Computed values

attack of OH⁻ on SiF₃-CH₂Si(OH)₃ (a cluster representing SiC or SiCO) with Si–C cleavage in water, 3 extra explicit H2O, [etchant] = 1 M, associative pathway | B3LYP-D4/C-PCM (remark: this method missed its lab check) | free energy rise between the two structures that determine the ωB97M-V barrier (25 °C) 162.7 kJ mol⁻¹